Simulation summary

Ga-Zn-O in the amorphous phase (Ga:Zn at. ratio 2:1), Zn atom (bonded to 4 O; 3.83 Å from the defect) at interstitial H (charge -1; as H on metal; nearest metals Zn at 1.7 Å, Ga at 1.7 Å, Ga at 2.8 Å, Ga at 3.0 Å and Ga at 3.4 Å) by HSE06 on r2SCAN geometries (remark: such values missed their lab check; a learned potential made the glass; usually not the lowest form at this charge) → electric quadrupole interaction constant C_Q(⁶⁷Zn) 15.9 MHz
cubic Ag in Fm-3m, cubic, diffusion of Ag-site In via Ag vacancies, path: the lowest for long-range travel by GGA-PBEsol (remark: a rival form or path lies close; this method missed its lab check) → minimum eigenvalue of ΔPij = Pij(saddle) − ⟨Pij(ground state)⟩, averaged over orientations, P being the elastic dipole tensor (positive for expansion) -0.2 eV, middle eigenvalue of ΔP = P_saddle − ⟨P_ground state⟩, with ⟨ ⟩ the average over orientations (positive for lattice expansion) 0.6 eV, max. principal value of the migration dipole tensor, transition state minus orientational average of the ground state (> 0 for expansion) 6.0 eV
wurtzite ZnO, substitutional Cu on the Zn site complexed with a Li interstitial defect, charge +1, spin 1/2, about C1 symmetry, nucleus: O with 1 Cu at 1.87 Å and 3 Zn at 1.97 to 2.00 Å, 1.87 Å from the atom with the most spin by HSE → ¹⁷O isotropic hyperfine coupling constant -9.63 MHz, uniaxial hyperfine constant b of the oxygen-17 nucleus (A∥ = a + 2b) -10.8 MHz, ¹⁷O quadrupole coupling constant -1.03 MHz, quadrupolar asymmetry parameter ηQ 0.84, Voronoi spin population of the atom 0.057 electrons, integrated s spin density inside the atomic PAW sphere 0.001 electrons
non-crystalline In–Ga–Zn oxide with [In]:[Ga]:[Zn] = 2:1:1, nearest metal to an H on metal at an O vacancy holding two H (charge 0) by LAK on r2SCAN geometries (remark: such values missed their lab check, which had only other elements; a learned potential made the glass; some sites include a lasting rearrangement of the glass) → average magnitude of C_Q = e²qQ/h for ¹¹⁵In over 8 sites where the species is In 252 MHz, minimum magnitude of the ¹¹⁵In quadrupolar coupling constant C_Q over 8 In sites 114 MHz, highest absolute value of C_Q(¹¹⁵In) across 8 sites occupied by indium 374 MHz, standard deviation (1σ) of the magnitude of the ¹¹⁵In quadrupolar coupling constant C_Q over 8 In sites 85 MHz, ⟨abs(C_Q)⟩ of ¹¹⁵In over 5 sites bonded to 4 O and 1 H 277 MHz, ⟨abs(C_Q)⟩ of ¹¹⁵In over 3 sites bonded to 5 O and 1 H 212 MHz